| compound | space group | case | method | remark | result |
|---|---|---|---|---|---|
| InSe | - | sheet, two layers, turned 180°, Se over In | HSE06@PBE | - | electron affinity χ 4.4 eV |
| trigonal ordered Zn₀.₂₅Cd₀.₂₅Hg₀.₅S | P3m1, No. 156 | periodic 1/1 multilayer | Stillinger-Weber (force field) | - | Hill shear modulus 30.90 GPa; VRH Young's modulus 81.67 GPa; C11 120.7 GPa; C12 54.95 GPa; C13 52.29 GPa; C33 126.0 GPa |
| orthorhombic MnFe₃Ni₃Co | Amm2, No. 38 | periodic 1/1 multilayer | LDA | doubtful: it includes the strain energy of another functional's geometry | heat of formation 0.2 eV/atom |
| WSe₂ (tungsten diselenide) | - | two-dimensional crystal, 180°-twisted bilayer with Se in the hollow position | PBE+D3(BJ) | - | ionisation energy 5.0 eV |
| Pt2NiPdGe4 | Pm | 1 + 1 superlattice | PBE | - | crystal density 10.95 g/cc; mean nearest-neighbor separation 2.470 angstrom; lattice parameter a 5.705 angstrom; unit-cell parameter b 3.655 angstrom; unit-cell parameter c 6.153 angstrom; β angle of the conventional unit cell 90.18 deg |
| alpha-tungsten disilicide | - | - | PBEsol | - | density of states N(E) averaged over approximately E_F ± 0.4 eV 0.119 states/eV per atom |
| MgZnSi2S6 | P1 | 2 + 2 superlattice | PBEsol | doubtful | electron effective mass 0.53 mₑ |
| hexagonal BaAgBi | P6₃/mmc, No. 194 | - | PBE | - | heat of formation -0.7 eV/atom |